First-principles data

r2SCAN run on I1 stacking fault on (0 0 0 1) with displacement vector 1/6[2 0 -2 3] in hcp Ru (remark: not checked against measurements) finished: stacking fault energy = 0.363 J/m²